DFT results

compound & space group & system & functional & remark & result & lab value \\
\hline
CrNbP$_{2}$W$_{2}$ & No. 99 & Hf$_{Nb}$ center, sublattice concentration 1/4 & DFT (PBE) & - & lattice parameter a 3.198 Å; c-axis lattice parameter 8.667 Å; relative change in volume per atom 1.067 % & - \\
NbW & No. 67 & (100) surface, 9.7 Å slab & DFT (PBE) & - & surface energy 3.23 J m⁻² & - \\
Ge$_{2}$N$_{4}$Sn & No. 160 & Al$_{Ge}$ center (4-fold site), sublattice concentration 1/8 & DFT (PBE) & - & net spin magnetization integrated over the cell 0.998 Bohr magnetons; largest atomic spin magnetic moment 0.110 Bohr magnetons & - \\
HfN$_{2}$V & No. 187 & (11$\bar{2}$0) surface, 8.8 Å slab & DFT (PBEsol) & - & density of states within about 0.2 eV of the Fermi energy 0.548 states/eV per atom & - \\
BiSb$_{5}$Se$_{6}$Te$_{3}$ & - & isolated sheet & hybrid DFT (HSE06) & - & theoretical band gap 1.23 eV & - \\
S$_{2}$Se$_{2}$SnTi & No. 8 & isolated sheet, 1 ML & PBE+D3(BJ) & - & DOS at the Fermi level 0.192 states/eV per atom & - \\
FLaTe & No. 129 & (100) surface, 10.6 Å slab & DFT (PBEsol) & - & average nearest-neighbour interatomic distance 2.652 Å; film thickness (nucleus to nucleus) 11.37 Å; minimum atomic pair distance r$_{min}$ 2.354 Å & - \\
tantalum pentoxide & No. 65 & (010) surface, 6.6 Å slab & DFT (PBE) & - & surface energy 0.62 J m⁻² & - \\
AlAs$_{6}$Ga$_{3}$In$_{2}$ & No. 6 & As$_{In}^{0}$ center (site 1 of 2), 24-atom cell, μ$_{i}$ = μ$_{i}$(pure element) & DFT (PBEsol) & doubtful & formation energy 1.54 eV & - \\
ordered CdSe$_{0.5}$Te$_{0.5}$ & No. 156 & - & bond-order (force field) & - & volume 30.7 Å3/atom & - \\
Mg2SO & P4/mmm & (110) surface, 4.9 Å film & MACE-MPA-0 (machine-learned potential) & - & surface energy 0.01 J m⁻² & - \\
ordered In$_{0.4}$Ga$_{0.4}$Al$_{0.2}$As & No. 160 & (11$\bar{2}$0) surface, 6.2 Å slab & DFT (r2SCAN) & doubtful: it includes the strain energy of another functional's geometry & surface energy 0.68 J m⁻² & - \\
NiAs & Cmc21 & - & PET-OMat-S (machine-learned potential) & doubtful & E$_{form}$ -0.28 eV atom⁻¹ & NiAs (hexagonal, P63/mmc): formation enthalpy = -72 kJ/mol (298 K) \\
boron nitride & - & C$_{N}$ center in a sheet, 11.1% C substitution & DFT (PBE) & - & net spin magnetization integrated over the cell 1 Bohr magnetons; largest atomic spin magnetic moment 0.287 Bohr magnetons & - \\
Ge$_{11}$Si & No. 156 & V$_{Ge}^{0}$ center (site 4 of 11), 36-atom host supercell, Ge-rich regime & DFT (PBEsol) & - & formation energy 2.13 eV & - \\
As$_{2}$Fe$_{3}$Pt$_{3}$Sb & No. 189 & - & DFT (PBE) & - & density ρ 12.03 g/cc; average nearest-neighbour interatomic distance 2.594 Å; lattice parameter a 7.462 Å; c-axis lattice parameter 2.932 Å; average distance from As to its 11 nearest neighbors 2.751 Å; average distance from Sb to its 11 nearest neighbors 2.813 Å & - \\